{"formula": "intermetallic Ru2Co8In5Ga", "sg": "I4/mmm, no. 139", "xc": "PET-OMat-S (machine-learned potential)", "isotropic aggregate VS [km/s]": 2.285, "Debye characteristic temperature from elastic data [K]": 314.6}
{"formula": "AlGaP2Te4Se4", "sg": "P1", "xc": "MACE-MPA-0 (machine-learned potential)", "isotropic aggregate VS [km/s]": 1.454, "Debye characteristic temperature from elastic data [K]": 152.9}
{"formula": "S5Sc8SeSn2", "sg": "Immm, no. 71", "xc": "DFT (PBEsol)", "isotropic aggregate VS [km/s]": 3.306, "Debye characteristic temperature from elastic data [K]": 408.8}
{"formula": "LaYMg2Cd4", "sg": "P4/mmm", "xc": "HSE06 hybrid DFT", "isotropic aggregate VS [km/s]": 2.158, "Debye characteristic temperature from elastic data [K]": 246.0}
{"formula": "Al2AsBP2", "sg": "I-4m2, no. 119", "xc": "DFT (PBEsol)", "isotropic aggregate VS [km/s]": 4.138, "Debye characteristic temperature from elastic data [K]": 523.0}
{"formula": "Cd2Pb2S7Sn4Te", "sg": "Cm, no. 8", "xc": "PET-OMat-S (machine-learned potential)", "isotropic aggregate VS [km/s]": 1.443, "Debye characteristic temperature from elastic data [K]": 159.8}
{"formula": "SSc2Se5Zr2", "sg": "Pm, no. 6", "xc": "SevenNet-0 (machine-learned potential)", "isotropic aggregate VS [km/s]": 2.211, "Debye characteristic temperature from elastic data [K]": 250.3}
{"formula": "C4SiTa2Zr4", "sg": "C2/m, no. 12", "xc": "r2SCAN meta-GGA", "isotropic aggregate VS [km/s]": 3.830, "Debye characteristic temperature from elastic data [K]": 516.3}
{"formula": "intermetallic Sc8In2AlGa", "sg": "Imm2, no. 44", "xc": "MACE-MPA-0 (machine-learned potential)", "isotropic aggregate VS [km/s]": 3.211, "Debye characteristic temperature from elastic data [K]": 376.7}
{"formula": "yttrium scandium bismuth telluride Y2Sc2BiTe3", "sg": "Cmmm, no. 65", "xc": "HSE06 hybrid DFT", "isotropic aggregate VS [km/s]": 2.171, "Debye characteristic temperature from elastic data [K]": 238.6}
{"formula": "Co3PtCu8Al2", "sg": "Pm", "xc": "EAM (force field)", "isotropic aggregate VS [km/s]": 2.006, "Debye characteristic temperature from elastic data [K]": 290.4}
{"formula": "intermetallic Pd5Ni", "sg": "P4/mmm, no. 123", "xc": "DFT (PBEsol)", "isotropic aggregate VS [km/s]": 2.386, "Debye characteristic temperature from elastic data [K]": 332.1}